Simulation summary

Q: What does PBEsol ΔSCF on r2SCAN+rVV10 geometries give for a surface Mo atom (bonded to H, O and 10 Mo, and to S of the adsorbate; 1.1 Å below the adsorbate-free surface's top heavy atom) beside reacted HexSH (split into C6H13S (on Mo) and H (on Mo)) on Mo(110) surface with a 1/2 ML (2×1) oxygen overlayer in threefold sites (θ = 0.89 nm⁻²) (remark: its lab check passed, but had no case like this; other products may be lower)?
A: The core-level Mo 3d5/2 binding energy (from the Fermi level, calibrated to one measured line) is 228.09 eV and the core-level Mo 3d5/2 binding-energy shift (relative to the substrate's own line) is 0.20 eV.